Simulation summary

Task: estimate the rev-vdW-DF2 result for N$_{2}$H$_{4}$/Rh(211) with 1.7 acac nm⁻² preadsorbed (1.78 nm² cell, acac: acetylacetonate).
Answer: net Bader charge of the adsorbate 0.31 e, ΔWF on adsorption -0.44 eV and ω$_{max}$ of the adsorbate (harmonic) 3390 cm-1

Q: What does rev-vdW-DF2 give for NH$_{2}$NH on Cl-precovered Mo(321) (7.2 Cl/nm²) (cell cross-section 1.11 nm^2)?
A: The net Bader charge of the adsorbate is -0.40 e, the ΔWF on adsorption is -0.50 eV and the ω$_{max}$ of the adsorbate (harmonic) is 3326 cm-1.